Simulation summary

compound; case; theory; remark; initial-state contribution to the Zn 1s binding energy shift from the average over Zn atoms in the defect-free film [eV]; initial-state chemical shift of the Zn 1s XPS binding energy from the same atom's defect-free value [eV]
amorphous InGaZnO4 with a low mass density of 5.24 g cm⁻³; "Zn atom (bonded to 4 O; 2.73 Å from the defect) at interstitial H (charge +1; as a hydroxyl; nearest metals In at 2.6 Å, Zn at 2.7 Å, Zn at 2.7 Å, Zn at 2.7 Å and Ga at 3.3 Å)"; DFT-r2SCAN; "not checked against measurements; a learned potential made the glass; without the cell's charged background, about 0.2 eV higher per unit of positive charge; with the core hole its sign may differ"; 0.15; 0.28